DFT results

Q: What does PBEsol on HSE06 geometries give for a pair made of Ca replacing Al and a N monovacancy in 2H-AlN (charge -1, spin 1/2, about C1 symmetry, nucleus: Al with 3 N at 1.88 to 1.92 Å, with the most spin) (remark: the isotropic part lacks core polarization)?
A: The ²⁷Al isotropic hyperfine coupling constant is 331 MHz and the ²⁷Al anisotropic hyperfine constant b (A∥ = a + 2b) is 23.3 MHz.